Simulation summary

## ReO3-type tungsten(VI) oxide, +1.6% biaxial strain in the (111) plane, other dimensions held
PET-OMAD-S (machine-learned potential) results
ΔE vs. the undeformed cell: 10.94 meV/atom
mean in-plane normal stress in the tension-positive convention: 7.666 GPa

## InScMn₂O₆ in P3̄m1, #164, spins ferromagnetic
r2SCAN results
mean density of states in a window of roughly ±0.2 eV centred on EF: 0.100 states/eV per atom
spin polarisation near the Fermi level: 99.69 %
largest on-site spin moment: 3.724 Bohr magnetons

## WMo in Cmmm, #65, +1.5% biaxial strain in the (010) plane
PW91 results
remark: doubtful
ΔE vs. the undeformed cell: 9.678 meV/atom

## ZnHgI₄ in P4̄m2, #115, -0.8% uniaxial strain along [100]
SevenNet-0+D3(BJ) (machine-learned potential) results
average volume per atom: 37.7 Å³ per atom